First-principles data

antipolar o-HfO₂ (100) film (Pbca, freestanding, 2 cation layers thick), hkl relative to a 10.0 Å × 5.2 Å × 5.0 Å cell, unpassivated
functional: PBEsol on r²SCAN+rVV10 geometries
remark: not checked against measurements; it may have no barrier to the lower form; only metastable
surface energy (mean of both faces): 1.78 J/m²
energy relative to the bulk monoclinic (P21/c) phase: 1507.1 meV per cation
magnitude of the difference between its faces' vacuum levels: 0.00 eV

cobalt (Co) (#194), (30-31) facet, non-reconstructed, misoriented from (10-10), terraces capped by a narrowly spaced plane pair, second most energetically favorable edge termination at the PBEsol level, its lowest-coordination site being Co with 6 nearest neighbors
functional: RPBE on rescaled PBEsol geometries
remark: not checked against measurements
surface energy: 2.26 J/m²
experiment: Co (phase not stated): mean surface energy = 2.282 J/m² (high temperature, printed temperature unit doubtful)

vacuum-separated ZrO₂ (100) slab containing 8 cation planes and constructed from the tetragonal structure (space group P42/nmc), indexed with a = 3.6 Å, b = 3.6 Å, c = 5.2 Å, 2 × (O → 2 F) per 37 Å² surface cell on each side
functional: r²SCAN+rVV10
remark: not checked against measurements; it may have no barrier to the lower form; only metastable
surface energy (mean of both faces, relative to the crystal and free HF and H2O at 0 K): -0.31 J/m²
energy relative to the bulk monoclinic (P21/c) phase and free HF and H2O at 0 K: -30.0 meV per cation
energy above the lowest structure found for this film: 25 meV per cation
magnitude of the difference between its faces' vacuum levels: 0.00 eV

a free-standing (101) film of 8 cation layers cut from tetragonal (P42/nmc) Hf0.5Zr0.5O2, indexed on a 3.6 × 3.6 × 5.2 Å cell, Hf and Zr in alternate planes, with 4 × (O replaced by 2 F) on each face per 45 Å² cell
functional: r²SCAN on r²SCAN+rVV10 geometries
remark: not checked against measurements; it may have no barrier to the lower form; only metastable
surface energy (mean of both faces, relative to the crystal and free HF and H2O at 0 K): -1.12 J/m²
energy relative to the bulk monoclinic (P21/c) phase and free HF and H2O at 0 K: -83.2 meV per cation
energy change from the bare film (per O replaced by 2 F, taking up HF and giving off H2O, negative if favorable): -1.688 eV
magnitude of the difference between its faces' vacuum levels: 0.10 eV

unsupported ultrathin film of rutile-phase GeO₂ (P42/mnm) consisting of 10 cation planes parallel to (001), 2×2 in-plane cell, uptake of 4 H₂O per face per 78 Å²
functional: LDA on r²SCAN+rVV10 geometries
remark: the same calculation in r2SCAN+rVV10 missed its lab check
surface energy (mean of both faces, relative to the crystal and free H2O at 0 K): 0.44 J/m²
energy change from the bare film (per H2O taken up, negative if favorable): -2.497 eV

titanium nitride (TiN) (#225), (7 11 9) surface plane, vicinal of N-terminated (111), unreconstructed, edge termination lowest in energy in PBEsol at mid chemical potentials, least-coordinated N with 3-fold coordination, N-deficient by 1 atom per period relative to bulk and terraces
functional: r²SCAN+rVV10 on rescaled PBEsol geometries
remark: not checked against measurements; a single point with large forces left, so relaxing it would change the energy
surface energy (chemical potentials midway between the pure elements' limits): 3.19 J/m²

a free-standing (110) film of 4 cation layers cut from rutile (P42/mnm) SnO2, 2×1 cell, with 2 × (O added as a peroxide) on each face per 43 Å² cell
functional: LDA on r²SCAN+rVV10 geometries
remark: not checked against measurements
surface energy (mean of both faces, relative to the crystal and free O2 at 0 K): 1.64 J/m²
energy relative to the bulk rutile (P42/mnm) phase and free O2 at 0 K: 548.3 meV per cation
energy change from the bare film (per O added as a peroxide, taking up O2, negative if favorable): 0.388 eV
magnitude of the difference between its faces' vacuum levels: 0.00 eV

β-Ga₂O₃(100) slab in vacuum (6 cation layers, bulk space group C2/m), planes indexed in a 12.2 × 3.0 × 5.8 Å lattice, (2×1) surface mesh, loading of 5 H₂O/35 Å² on each face
functional: r²SCAN+rVV10
remark: this method missed its lab check
surface energy (mean of both faces, relative to the crystal and free H2O at 0 K): -0.98 J/m²
energy change from the bare film (per H2O taken up, negative if favorable): -0.827 eV